Within r2SCAN+rVV10, tetragonal TeO2 (110) covered by hexagonal Ti5Si3 (0001) is found to have a shortest nearest-neighbour distance across the interface of 1.74 Å and an interfacial dipole of -0.649 eV.
Within r2SCAN+rVV10 with HSE06 band edges, P42/mnm RuO2(100) on F-43m ZnS(110) (remark: this method failed a lab check: a barrier's change between two metals on one substrate) is found to have a barrier height Φ_Bn of 2.22 eV and a barrier height Φ_Bp of 1.19 eV.
Within r2SCAN+rVV10 with HSE06 band edges, an orthorhombic AlGaN2 (010) [wurtzite (10-10)]/cuprite Cu2O (111) stack is found to have a band offset VBM(film) − VBM(substrate) of -1.13 eV and a band offset CBM(film) − CBM(substrate) of 1.30 eV.
Within r2SCAN+rVV10 with HSE06 band edges, 1L HfS2 supported on PtTe2 (remark: this method failed a lab check: a barrier's change between two contacts, against spectra) is found to have a barrier height Φ_Bn of 0.247 eV and a barrier height Φ_Bp of 1.81 eV.
Within r2SCAN+rVV10, I-4 ZnAl2Te4(100) on F-43m ZnS(100) is found to have an ideal work of separation of 0.982 J/m², a shortest nearest-neighbour distance across the interface of 2.23 Å and an interfacial dipole of -0.645 eV.
tetragonal InGaP2 (100) [zincblende (110)] covered by hexagonal SrAgP (10-10) was studied in r2SCAN+rVV10, where its ideal work of separation equals 0.655 J/m², its shortest nearest-neighbour distance across the interface equals 2.35 Å and its interfacial dipole equals -1.04 eV.
a trigonal SiTe2 (10-10)/hexagonal AlN (10-10) Schottky contact was studied in r2SCAN+rVV10 with HSE06 band edges (remark: this method failed a lab check: a barrier's change between two metals on one substrate), where its barrier height Φ_Bn equals 3.07 eV and its barrier height Φ_Bp equals 2.58 eV.
Within r2SCAN+rVV10, rhombohedral RbYS2 (10-14) covered by trigonal SiTe2 (0001) (remark: this method failed a lab check: work of separation) is found to have an ideal work of separation of 0.287 J/m².